DFT results

DFT-LDA run on ZrPtSi (001) in Pnma, 11.3 Å thick layer finished: work function = 3.77 eV
GGA-PBEsol run on Sc₃BiO₆ in R3 finished: bulk modulus = 157 GPa
r2SCAN meta-GGA run on NbW₂Mo₃ (100) in C2/m, 9.5 Å thick layer finished: work function = 4.05 eV
GGA-PBEsol run on Cd₂PI in P3m1 finished: lattice constant a = 4.349 Å, lattice constant c = 7.562 Å, density = 5.130 g/cm³, mean distance to the nearest neighbour = 2.593 Å, shortest distance between two atoms = 2.442 Å
HSEsol run on Mo2SeTe3 in P3m1, neutral Se vacancy, 24-atom cell (remark: doubtful) finished: net spin moment of the cell = 0.500 μB, largest spin moment on one atom = 0.189 μB
GGA-PBEsol run on PbGeSi₄N₈ in Pm finished: mean electron mass = 0.51 m_e
DFT-LDA run on WMoSi₄ in C2/m finished: energy of formation = -0.51 eV/atom
GGA-PBE run on GaAl3 in C2/m, (010) surface, 11.7 Å film finished: surface energy = 0.80 J/m2
GGA-PBE run on beta-Si3N4 in P63/m, (0001) surface, 4.4 Å film finished: ionization energy = 5.86 eV
GGA-PBEsol run on InAlCTe (11-20) in R3m, 3.6 Å thick layer finished: electron affinity = 4.14 eV
MACE-MPA-0 (machine-learned potential) run on Ca3PI3 in I4132, Te substituting for I, 1 in 12 finished: substitution energy = 0.97 eV
GGA-PBEsol run on Nb₂Rh₅Cu₂Al₅ in P4mm finished: lattice constant a = 2.915 Å, lattice constant c = 22.47 Å